Simulation summary

- SnPtS3Se (P3m1), +1.6% biaxial strain in the (0001) plane: HSE06@PBE calculated minimum direct band gap 1.731 eV